Computed values

## p(2×2)-O/Ir(111) (0.25 ML, fcc hollow), surface Ir atom (bonded to 9 Ir, and to C of the adsorbate; 1.0 Å below the adsorbate-free surface's top heavy atom) beside intact adsorbed CF2, coverage 0.98 per nm²
r2SCAN+rVV10 results
remark: at best metastable, as a reacted form is lower
min. Ir-Ir bond distance: 2.72 Å
length of the longest iridium–iridium bond: 2.88 Å
iridium–carbon bond distance to the adsorbate: 1.87 Å